DFT results

the InF2I···SiH2FI product complex formed by gas-phase ligand exchange between InF3 and SiH2I2 (singlet state) was studied in ωB97X-D3(BJ), where its Si–F separation for the bond created by the reaction equals 1.58 Å and its Mayer bond order (MBO) of the Si–F bond created during the reaction equals 1.17. Within optB88-vdW//rev-vdW-DF2, atomic hydrogen on Mo(321) at a preadsorbed ethylbenzene coverage of 1.8 nm⁻² (1.67 nm² cell, PhEt: ethylbenzene) (remark: the same calculation in rev-vdW-DF2 missed its lab check on clean surfaces) is found to have a ΔE_form, H2(g) reference of -0.74 eV.